Crystal  System  Method  Remark  Result
bare ruthenium(0001)  (cyclopentadienyl)tris(dimethylamido)hafnium adsorbed on a full inhibitor layer of butylamine (bound by BuNH2 → C4H10N* + ½ H2; 2.5 per nm²), 1.57 nm² periodic slab model  transition-state theory on optB88-vdW//r²SCAN+rVV10  not checked against measurements; with estimated vibrations  Arrhenius activation energy of molecular desorption (250 °C) 0.98 eV; log10 of the rate constant of molecular desorption in s⁻¹ (150 °C) 7.4; log10 of the rate constant of molecular desorption in s⁻¹ (250 °C) 9.7; log10 of the rate constant of molecular desorption in s⁻¹ (350 °C) 11.2
amorphous MoO<sub>3</sub> with an OH density of 4.1 nm⁻², as a model of native Mo oxide  trimethoxy(propyl)silane adsorbed, 1.46 nm² periodic slab model  transition-state theory on optB88-vdW//r²SCAN+rVV10  not checked against measurements; one patch of a glass that a learned potential made  Arrhenius activation energy of molecular desorption (250 °C) 1.12 eV; log10 of the rate constant of molecular desorption in s⁻¹ (150 °C) 6.3; log10 of the rate constant of molecular desorption in s⁻¹ (250 °C) 8.9; log10 of the rate constant of molecular desorption in s⁻¹ (350 °C) 10.6; log10 of the rate constant of molecular desorption in s⁻¹ (450 °C) 11.8
amorphous SiO<sub>2</sub> with 4.1×10¹⁴ OH/cm²  RuO4 adsorbed on a full inhibitor layer of butyltrihydroxysilane (bound by Si(nBu)(OH)3 + H* → SiC4H11O2* + H2O; 2.8 per nm²), 1.45 nm² periodic slab model  transition-state theory on optB88-vdW//r²SCAN+rVV10  not checked against measurements; one patch of a glass that a learned potential made; the slab has a lower form; with estimated vibrations  Arrhenius activation energy of molecular desorption (250 °C) 0.39 eV; log10 of the rate constant of molecular desorption in s⁻¹ (150 °C) 10.7; log10 of the rate constant of molecular desorption in s⁻¹ (250 °C) 11.6; log10 of the rate constant of molecular desorption in s⁻¹ (350 °C) 12.2
amorphous Al<sub>2</sub>O<sub>3</sub> with 7.2×10¹⁴ OH/cm²  (tert-butyl)(dimethylamino)dimethylsilane adsorbed, 1.11 nm² periodic slab model  transition-state theory on r²SCAN+rVV10  not checked against measurements; one patch of a glass that a learned potential made; the slab has a lower form  Arrhenius activation energy of molecular desorption (250 °C) 0.98 eV; log10 of the prefactor of molecular desorption in s⁻¹ (250 °C) 19.1; log10 of the rate constant of molecular desorption in s⁻¹ (150 °C) 7.4; log10 of the rate constant of molecular desorption in s⁻¹ (250 °C) 9.6; log10 of the rate constant of molecular desorption in s⁻¹ (350 °C) 11.1; log10 of the rate constant of molecular desorption in s⁻¹ (450 °C) 12.2
amorphous Si<sub>3</sub>N<sub>4</sub>, surface groups: 4.3 NH<sub>2</sub>/nm² + 4.3 NH/nm²  bis(ethylcyclopentadienyl)ruthenium adsorbed on a full inhibitor layer of acetylacetone (enol) (bound by Hacac + NH2* → C5H7O2* + NH3; 3.4 per nm²), 1.16 nm² periodic slab model  transition-state theory on rev-vdW-DF2//r²SCAN+rVV10  not checked against measurements; one patch of a glass that a learned potential made; the slab has a lower form; with estimated vibrations  Arrhenius activation energy of molecular desorption (250 °C) 0.56 eV; log10 of the rate constant of molecular desorption in s⁻¹ (150 °C) 11.6; log10 of the rate constant of molecular desorption in s⁻¹ (250 °C) 12.9
clean TiSi<sub>2</sub>(001) with the C54 structure  MoCl5 adsorbed on a full inhibitor layer of pyridine (bound by pyridine → C5H4N* + H*; 3.8 per nm²), less one molecule per cell,, 1.57 nm² periodic slab model  transition-state theory on r²SCAN+rVV10  not checked against measurements; the slab has a lower form; with estimated vibrations  Arrhenius activation energy of molecular desorption (400 °C) 3.99 eV; log10 of the prefactor of molecular desorption in s⁻¹ (400 °C) 19.4; log10 of the rate constant of molecular desorption in s⁻¹ (250 °C) -19.1; log10 of the rate constant of molecular desorption in s⁻¹ (400 °C) -10.5; log10 of the rate constant of molecular desorption in s⁻¹ (550 °C) -5.1
amorphous TiO2 with 4.1 OH per nm²  MoO2Cl2 adsorbed on a full inhibitor layer of trimethoxy(propyl)silane (bound by Si(nPr)(OMe)3 + H* → SiC5H13O2* + CH4O; 2.0 per nm²), less one molecule per cell,, 1.46 nm² cell  transition-state theory on HSE06-D3(BJ)//r²SCAN+rVV10  not checked against measurements; one patch of a glass that a learned potential made; with estimated vibrations  Arrhenius activation energy of molecular desorption (400 °C) 1.46 eV; log10 of the rate constant of molecular desorption in s⁻¹ (250 °C) 3.4; log10 of the rate constant of molecular desorption in s⁻¹ (400 °C) 6.6; log10 of the rate constant of molecular desorption in s⁻¹ (550 °C) 8.5
bare tungsten(110)  bis(cyclopentadienyl)dihydridomolybdenum adsorbed on a full inhibitor layer of bis(dimethylamino)dimethylsilane (bound by SiMe2(NMe2)2 → SiC4H12N* + C2H6N*; 1.3 per nm²), less one molecule per cell,, 1.48 nm² periodic slab model  transition-state theory on r²SCAN+rVV10  not checked against measurements; with estimated vibrations  Arrhenius activation energy of molecular desorption (250 °C) 4.80 eV; log10 of the prefactor of molecular desorption in s⁻¹ (250 °C) 17.9; log10 of the rate constant of molecular desorption in s⁻¹ (150 °C) -39.3; log10 of the rate constant of molecular desorption in s⁻¹ (250 °C) -28.3; log10 of the rate constant of molecular desorption in s⁻¹ (350 °C) -20.9
m-ZrO<sub>2</sub>(-111) hydroxylated with 4.5 bridging OH nm⁻²  pyridine adsorbed, 1.33 nm² periodic slab model  transition-state theory on ωB97M-V//r²SCAN+rVV10  not checked against measurements; includes a rearrangement of the surface  Arrhenius activation energy of molecular desorption (250 °C) 1.12 eV; log10 of the rate constant of molecular desorption in s⁻¹ (150 °C) 3.6; log10 of the rate constant of molecular desorption in s⁻¹ (250 °C) 6.2; log10 of the rate constant of molecular desorption in s⁻¹ (350 °C) 7.9; log10 of the rate constant of molecular desorption in s⁻¹ (450 °C) 9.1
amorphous HfO2 with 6.7 OH per nm²  dichlorobis(cyclopentadienyl)hafnium adsorbed on a full inhibitor layer of (dimethylamino)trimethylsilane (bound by SiMe3(NMe2) + H* → SiC3H9* + C2H7N; 2.5 per nm²), less one molecule per cell,, 1.19 nm² cell  transition-state theory on ωB97M-V//r²SCAN+rVV10  not checked against measurements; one patch of a glass that a learned potential made; with estimated vibrations  Arrhenius activation energy of molecular desorption (250 °C) 1.13 eV; log10 of the rate constant of molecular desorption in s⁻¹ (150 °C) 4.2; log10 of the rate constant of molecular desorption in s⁻¹ (250 °C) 6.8; log10 of the rate constant of molecular desorption in s⁻¹ (350 °C) 8.5
bare copper(111)  hexamethyldisilazane adsorbed, 0.88 nm² periodic slab model  transition-state theory on rev-vdW-DF2//r²SCAN+rVV10  this method missed its lab check on desorption; crowded by its periodic images  Arrhenius activation energy of molecular desorption (250 °C) 0.59 eV; log10 of the rate constant of molecular desorption in s⁻¹ (150 °C) 9.2; log10 of the rate constant of molecular desorption in s⁻¹ (250 °C) 10.6; log10 of the rate constant of molecular desorption in s⁻¹ (350 °C) 11.5; log10 of the rate constant of molecular desorption in s⁻¹ (450 °C) 12.1
clean TiN(100) surface  bis(ethylcyclopentadienyl)ruthenium adsorbed on a full inhibitor layer of 1,3-dimethylimidazol-2-ylidene (bound by IMe → C5H7N2* + ½ H2; 3.4 per nm²), less one molecule per cell,, 1.78 nm² periodic slab model  transition-state theory on rev-vdW-DF2//r²SCAN+rVV10  not checked against measurements; with estimated vibrations  Arrhenius activation energy of molecular desorption (250 °C) 0.69 eV; log10 of the rate constant of molecular desorption in s⁻¹ (150 °C) 10.0; log10 of the rate constant of molecular desorption in s⁻¹ (250 °C) 11.6; log10 of the rate constant of molecular desorption in s⁻¹ (350 °C) 12.7